Within DFT (r2SCAN), HgMnS2 in P-4m2 is found to have a volume of 24 Å³ per atom.